{"compound": "GeO₈Pt₂Sn", "space_group": "Immm, no. 71", "method": "HSE", "hole mass (harmonic mean over directions) [m_e]": 1.459}
{"compound": "AgAlCd₂S₄", "space_group": "Ama2, no. 40", "method": "GGA-PBEsol", "hole mass (harmonic mean over directions) [m_e]": 0.388}
{"compound": "Ba4TeSeH4", "space_group": "Cmmm", "method": "GLLB-SC", "remark": "doubtful", "hole mass (harmonic mean over directions) [m_e]": 1.777}
{"compound": "CaRb₂SSe₃Zn₂", "space_group": "Cm, no. 8", "method": "HSE", "remark": "doubtful", "hole mass (harmonic mean over directions) [m_e]": 0.797}
{"compound": "Cd₄CuIn₂NaS₈", "space_group": "Amm2, no. 38", "method": "GGA-PBEsol", "hole mass (harmonic mean over directions) [m_e]": 0.337, "median energy of the optical transitions [eV]": 4.823, "energy of mixing from NaCd2InS4 and CuCd2InS4 in the Fmm2 structure [meV/atom]": 14.52}
{"compound": "CuAgCdI4", "space_group": "C2", "method": "r²SCAN", "hole mass (harmonic mean over directions) [m_e]": 0.754, "energy of mixing from Ag2CdI4 and Cu2CdI4 in the I-42m structure [meV/atom]": -1.073}
{"compound": "Cu₄S₅TeZr₂", "space_group": "Cm, no. 8", "method": "r²SCAN", "remark": "doubtful: the gap is so narrow that the bands may be inverted", "hole mass (harmonic mean over directions) [m_e]": 0.320}
{"compound": "AuCuRb₂Te₂", "space_group": "C2/m, no. 12", "method": "r²SCAN", "hole mass (harmonic mean over directions) [m_e]": 0.397}
{"compound": "niobia", "space_group": "P2₁/m, no. 11", "method": "rev-vdW-DF2", "hole mass (harmonic mean over directions) [m_e]": 5.371}
{"compound": "Bi₂Sb₂SeTe₅", "space_group": "P2/m, no. 10", "method": "r2SCAN+D3(BJ)", "hole mass (harmonic mean over directions) [m_e]": 0.118, "median energy of the optical transitions [eV]": 2.062, "energy of mixing from Sb4SeTe5 and Bi4SeTe5 in the P2/m structure [meV/atom]": 4.883}
{"compound": "AgAu3Al4S2Te6", "space_group": "P1", "method": "EV93", "hole mass (harmonic mean over directions) [m_e]": 0.398}
{"compound": "Hg₂Mg₇Se₂Te₈Zn", "space_group": "Cm, no. 8", "method": "r²SCAN", "hole mass (harmonic mean over directions) [m_e]": 0.265}